Calculated properties

Calculations on the reaction O-H* + HfCl4 → O-HfCl3* + HCl at a full inhibitor layer of (dimethylamino)trimethylsilane (bound by SiMe3(NMe2) + H* → SiC3H9* + C2H7N; 3.1 per nm²) on hydroxylated monoclinic HfO2(-111), with 2.3 terminal OH and 2.3 bridging OH per nm² (1.31 nm² cell) with r²SCAN+rVV10 (remark: an unconfirmed saddle) yield a Bader charge of the reacting O atom at the transition state of -1.28 e, a Bader charge of the reacting H atom at the transition state of 0.33 e, a Bader charge of the reacting Hf atom at the transition state of 2.46 e and a Bader charge of the reacting Cl atom at the transition state of -0.33 e.